First-principles data

Q: What does N12 give for La2ScAg (P4mm)?
A: The enthalpy of formation is -0.05 eV per atom.

Q: What does r²SCAN give for In2La3 (Immm, #71) (ε_biax = -2.4% in the (010) plane)?
A: The a is 5.200 Å, the b-axis length is 7.574 Å, the cell parameter along the c axis is 7.930 Å, the ρ is 6.873 g/cm^3, the average nearest-neighbor distance ⟨d_NN⟩ is 3.134 Å and the shortest In nearest-neighbour distance is 2.973 Å.